DFT results

crystal & symmetry & case & functional & result \\
\hline
MnGe (10$\bar{1}$1) & P6/mmm & 10.8 Å thick & r2SCAN & γ$_{surf}$ 1.74 J m-2 \\
ordered Cd$_{0.75}$Zn$_{0.25}$S$_{0.5}$Te$_{0.5}$ & Pm & iodine dopant on a sulfur site (next to 4 Cd), site fraction 1/8 & PET-MAD-S 1.6 (machine-learned potential) & substitution energy E$_{sub}$ 0.71 eV \\
W$_{2}$Si & I4/mcm & - & rSCAN & density of states within about 0.4 eV of the Fermi energy 0.550 states/eV per atom \\
Al$_{3}$Pt$_{2}$Sr$_{2}$ (001) & C2/m & 12.9 Å thick & LDA & workfunction 3.06 eV \\